{"compound": "InS", "system": "sheet, -0.75% uniaxial strain in its plane, at right angles to a shortest lattice vector", "method": "DFT-PBE", "remark": "without LO-TO splitting", "ω_max(Γ) [cm^-1]": 280}